Formula, Space group, Functional, Result
ternary skutterudite Co2Ge3Se3, -, DFT (r2SCAN), ab-plane effective electron mass 1.8 m₀; effective electron mass in the c direction 1.5 m₀
triclinic ZnV2O4, "P1, No. 1", r2SCAN+U, me* at 4° from [1−10] 2.8 m₀; me* at 4° from [110] 45 m₀
KTlGa2I4, P2/m, r2SCAN+rVV10, effective electron mass m*e (∥ [101]) 0.23 m₀; me* along b 0.27 m₀; effective electron mass m*e (∥ [10−1]) 0.75 m₀
RaMg2Sb2, P-3m1, r2SCAN+rVV10, ab-plane effective electron mass 0.26 m₀; effective electron mass in the c direction 1.4 m₀